Calculations on a sheet of As4S3Te3 (-3% biaxial strain in its plane) with DFT (PBEsol) yield a CBM effective mass of 0.24 mₑ. Calculations on CuNCO (P2_1/m) with rev-vdW-DF2 yield a ΔEf of -0.4 eV per atom. Calculations on Cd4HgTe2Se3 (Cm) with BLYP+D3 (remark: doubtful: it includes the strain energy of another functional's geometry) yield a ΔEf of -0.5 eV per atom. Calculations on Sc5GaN6 (C2/m) (+1% biaxial strain in the (001) plane) with MS1 yield a hole conductivity effective mass (directional harmonic mean) of 0.445 mₑ. With WC, we obtain for Cu2PbS3 (Cc) (remark: doubtful: it includes the strain energy of another functional's geometry) a ΔEf of -0.2 eV per atom. With DFT (r2SCAN), we obtain for WNi3 (P6_3/mmc) (+3.6% biaxial strain in the (11-20) plane) a volume per atom of 12 A^3/atom. Calculations on ordered In0.5Ga0.5As (Cmmm) with r²SCAN+D3(BJ) yield a density of states N(E) averaged over approximately EF ± 0.2 eV of 0.486 states/eV per atom. With rVV10, we obtain for W2NbS5Te (P3m1) a density of states N(E) averaged over approximately EF ± 0.2 eV of 0.337 states/eV per atom, a Voigt–Reuss–Hill shear modulus of 32.29 GPa, a Hill Young's modulus EH of 81.17 GPa, an elastic tensor component C11 of 187.7 GPa, an elastic tensor component C12 of 49.27 GPa and an elastic tensor component C13 of 15.23 GPa. Calculations on Cu4Zn5 (I4/mmm) (+2% biaxial strain in the (001) plane) with DFT (PBEsol) yield a volume per atom of 13 A^3/atom. With PET-OMat-S (machine-learned potential), we obtain for ScS (P6_3/mmc) a compression modulus of 91 GPa. With DFT (r2SCAN), we obtain for Ni2In (Pnma) (+1.5% uniaxial strain along [001], other dimensions held) a mean NN distance of 2.569 Å, a shortest In–neighbor distance in the first coordination shell of 2.551 Å and a first-shell In bond distance (max.) of 3.029 Å. Calculations on InAlPAs (Pmm2) (+1.5% uniaxial strain along [001]) with DFT (PBEsol) yield a lattice constant a of 4.047 Å, a lattice parameter b of 4.073 Å, a lattice constant c of 5.857 Å, a volumetric mass density of 4.260 g/cm3, a mean NN distance of 2.455 Å and a shortest In–neighbor distance in the first coordination shell of 2.548 Å.